{"formula": "clean Ru(0001) surface", "case": "TiCl4 adsorbed on a full inhibitor layer of aniline (bound by aniline → C6H6N* + ½ H2; 1.9 per nm²), 1.57 nm² of surface per supercell", "xc": "transition-state theory on r2SCAN+rVV10", "remark": "not checked against measurements; with estimated vibrations", "kB T² d ln k_des/dT for molecular desorption at 250 °C [eV]": 2.74, "log10(A_des / s⁻¹) for molecular desorption at 250 °C": 17.5, "decadic logarithm of the molecular desorption rate constant in s⁻¹ at 150 °C": -15.1, "decadic logarithm of the molecular desorption rate constant in s⁻¹ at 250 °C": -8.8, "decadic logarithm of the molecular desorption rate constant in s⁻¹ at 350 °C": -4.6}
{"formula": "amorphous SiO2 surface with an OH density of 4.1 nm⁻²", "case": "MoCl5 adsorbed on a full inhibitor layer of bis(dimethylamino)dimethylsilane (bound by SiMe2(NMe2)2 + H* → SiC4H12N* + C2H7N; 2.1 per nm²), less one molecule per cell,, 1.45 nm² of surface per supercell", "xc": "transition-state theory on optB88-vdW//r2SCAN+rVV10", "remark": "not checked against measurements; a better pose may have been missed; one patch of a glass that a learned potential made; the reference layer relaxed to a lower form; the slab has a lower form; with estimated vibrations", "kB T² d ln k_des/dT for molecular desorption at 400 °C [eV]": 0.82, "decadic logarithm of the molecular desorption rate constant in s⁻¹ at 250 °C": 9.7, "decadic logarithm of the molecular desorption rate constant in s⁻¹ at 400 °C": 11.5, "decadic logarithm of the molecular desorption rate constant in s⁻¹ at 550 °C": 12.6}
{"formula": "amorphous Al2O3 surface with an OH density of 7.2 nm⁻²", "case": "MoO2Cl2 adsorbed on a full inhibitor layer of (dimethylamino)trimethylsilane (bound by SiMe3(NMe2) + H* → SiC3H9* + C2H7N; 2.7 per nm²), 1.11 nm² of surface per supercell", "xc": "transition-state theory on optB88-vdW//r2SCAN+rVV10", "remark": "not checked against measurements; one patch of a glass that a learned potential made; the slab has a lower form; with estimated vibrations", "kB T² d ln k_des/dT for molecular desorption at 400 °C [eV]": 0.64, "decadic logarithm of the molecular desorption rate constant in s⁻¹ at 250 °C": 10.3, "decadic logarithm of the molecular desorption rate constant in s⁻¹ at 400 °C": 11.7, "decadic logarithm of the molecular desorption rate constant in s⁻¹ at 550 °C": 12.5}
{"formula": "clean Mo(110) surface", "case": "triethylaluminium adsorbed, 1.12 nm² of surface per supercell", "xc": "transition-state theory on r2SCAN+rVV10", "kB T² d ln k_des/dT for molecular desorption at 250 °C [eV]": 2.63, "log10(A_des / s⁻¹) for molecular desorption at 250 °C": 19.9, "decadic logarithm of the molecular desorption rate constant in s⁻¹ at 150 °C": -11.4, "decadic logarithm of the molecular desorption rate constant in s⁻¹ at 250 °C": -5.4, "decadic logarithm of the molecular desorption rate constant in s⁻¹ at 350 °C": -1.4, "decadic logarithm of the molecular desorption rate constant in s⁻¹ at 450 °C": 1.5}
{"formula": "amorphous Si3N4 with 4.3 NH2 and 4.3 NH per nm²", "case": "diethyl sulfide adsorbed, 1.16 nm² cell", "xc": "transition-state theory on optB88-vdW//r2SCAN+rVV10", "remark": "not checked against measurements; one patch of a glass that a learned potential made; the slab has a lower form", "kB T² d ln k_des/dT for molecular desorption at 250 °C [eV]": 0.65, "decadic logarithm of the molecular desorption rate constant in s⁻¹ at 150 °C": 8.4, "decadic logarithm of the molecular desorption rate constant in s⁻¹ at 250 °C": 10.0, "decadic logarithm of the molecular desorption rate constant in s⁻¹ at 350 °C": 11.0, "decadic logarithm of the molecular desorption rate constant in s⁻¹ at 450 °C": 11.6}
{"formula": "bare TiN(100) slab", "case": "MoCl5 adsorbed on a full inhibitor layer of pyridine (bound by pyridine → C5H4N* + ½ H2; 4.5 per nm²), 1.78 nm² of surface per supercell", "xc": "transition-state theory on r2SCAN+rVV10", "remark": "not checked against measurements; each molecule is taken to wait as the bound ion; its electronic state is in doubt; the adsorbed precursor is ionized, so this holds only at about one per cell; with estimated vibrations", "kB T² d ln k_des/dT for molecular desorption at 400 °C [eV]": 2.37, "log10(A_des / s⁻¹) for molecular desorption at 400 °C": 16.8, "decadic logarithm of the molecular desorption rate constant in s⁻¹ at 250 °C": -6.1, "decadic logarithm of the molecular desorption rate constant in s⁻¹ at 400 °C": -0.9, "decadic logarithm of the molecular desorption rate constant in s⁻¹ at 550 °C": 2.3}
{"formula": "amorphous HfO2 with 6.7 OH per nm²", "case": "methoxo(methyl)bis(methylcyclopentadienyl)hafnium adsorbed on a full inhibitor layer of (dimethylamino)trimethylsilane (bound by SiMe3(NMe2) + H* → SiC3H9* + C2H7N; 2.5 per nm²), less one molecule per cell,, 1.19 nm² cell", "xc": "transition-state theory on HSE06-D3(BJ)//r2SCAN+rVV10", "remark": "not checked against measurements; one patch of a glass that a learned potential made; with estimated vibrations", "kB T² d ln k_des/dT for molecular desorption at 250 °C [eV]": 1.27, "decadic logarithm of the molecular desorption rate constant in s⁻¹ at 150 °C": 3.6, "decadic logarithm of the molecular desorption rate constant in s⁻¹ at 250 °C": 6.5, "decadic logarithm of the molecular desorption rate constant in s⁻¹ at 350 °C": 8.5}
{"formula": "hydroxylated m-ZrO2(-111) with 4.5 × 10¹⁴ bridging OH/cm²", "case": "bis(ethylcyclopentadienyl)ruthenium adsorbed, 1.33 nm² of surface per supercell", "xc": "transition-state theory on ωB97M-V//r2SCAN+rVV10", "remark": "not checked against measurements", "kB T² d ln k_des/dT for molecular desorption at 250 °C [eV]": 1.07, "decadic logarithm of the molecular desorption rate constant in s⁻¹ at 150 °C": 5.0, "decadic logarithm of the molecular desorption rate constant in s⁻¹ at 250 °C": 7.4, "decadic logarithm of the molecular desorption rate constant in s⁻¹ at 350 °C": 9.1, "decadic logarithm of the molecular desorption rate constant in s⁻¹ at 450 °C": 10.3}
{"formula": "amorphous Ta2O5 with 4.7 OH per nm²", "case": "RuO4 adsorbed, 1.27 nm² cell", "xc": "transition-state theory on r2SCAN+rVV10", "remark": "not checked against measurements; one patch of a glass that a learned potential made; the slab has a lower form", "kB T² d ln k_des/dT for molecular desorption at 250 °C [eV]": 0.65, "log10(A_des / s⁻¹) for molecular desorption at 250 °C": 15.7, "decadic logarithm of the molecular desorption rate constant in s⁻¹ at 150 °C": 8.0, "decadic logarithm of the molecular desorption rate constant in s⁻¹ at 250 °C": 9.5, "decadic logarithm of the molecular desorption rate constant in s⁻¹ at 350 °C": 10.4, "decadic logarithm of the molecular desorption rate constant in s⁻¹ at 450 °C": 11.1}
{"formula": "clean W(110) surface", "case": "(tert-butylimido)tris(dimethylamido)tantalum adsorbed, 1.13 nm² of surface per supercell", "xc": "transition-state theory on r2SCAN+rVV10", "kB T² d ln k_des/dT for molecular desorption at 250 °C [eV]": 4.59, "log10(A_des / s⁻¹) for molecular desorption at 250 °C": 24.0, "decadic logarithm of the molecular desorption rate constant in s⁻¹ at 150 °C": -30.7, "decadic logarithm of the molecular desorption rate constant in s⁻¹ at 250 °C": -20.2, "decadic logarithm of the molecular desorption rate constant in s⁻¹ at 350 °C": -13.1, "decadic logarithm of the molecular desorption rate constant in s⁻¹ at 450 °C": -8.0}
{"formula": "clean C54-TiSi2(001) surface", "case": "MoF6 adsorbed, 1.57 nm² of surface per supercell", "xc": "transition-state theory on optB88-vdW//r2SCAN+rVV10", "remark": "not checked against measurements; a lower, reacted state exists; includes a rearrangement of the surface; the adsorbed molecule has a nearly broken bond; the slab has a lower form", "kB T² d ln k_des/dT for molecular desorption at 250 °C [eV]": 4.06, "decadic logarithm of the molecular desorption rate constant in s⁻¹ at 150 °C": -30.4, "decadic logarithm of the molecular desorption rate constant in s⁻¹ at 250 °C": -21.2, "decadic logarithm of the molecular desorption rate constant in s⁻¹ at 350 °C": -14.9, "decadic logarithm of the molecular desorption rate constant in s⁻¹ at 450 °C": -10.4}
{"formula": "amorphous TiO2 surface with an OH density of 4.1 nm⁻²", "case": "tricarbonyl(trimethylenemethane)ruthenium adsorbed on a full inhibitor layer of butanethiol (bound by BuSH + OH* → C4H9S* + H2O; 2.7 per nm²), less one molecule per cell,, 1.46 nm² of surface per supercell", "xc": "transition-state theory on r2SCAN+rVV10", "remark": "not checked against measurements; one patch of a glass that a learned potential made; with estimated vibrations", "kB T² d ln k_des/dT for molecular desorption at 250 °C [eV]": 0.50, "log10(A_des / s⁻¹) for molecular desorption at 250 °C": 17.6, "decadic logarithm of the molecular desorption rate constant in s⁻¹ at 150 °C": 11.6, "decadic logarithm of the molecular desorption rate constant in s⁻¹ at 250 °C": 12.7}